Computed values

r2SCAN+rVV10 predicts that the reaction MoO2Cl2 → MoO2Cl* + Cl* at a full inhibitor layer of (dimethylamino)trimethylsilane (bound by SiMe3(NMe2) → SiC5H14N* + ½ H2; 1.9 per nm²) on bare c-TaN(100) (distorted) (1.54 nm² cell) (remark: an unconfirmed saddle; its electronic state is in doubt; the ideal slab's distortion is peculiar to this cell) has a q_Bader of the reacting Ta atom at the transition state of 1.94 e, a q_Bader of the reacting N atom at the transition state of -1.37 e, a q_Bader of the reacting Mo atom at the transition state of 1.66 e and a q_Bader of the reacting Cl atom at the transition state of -0.68 e.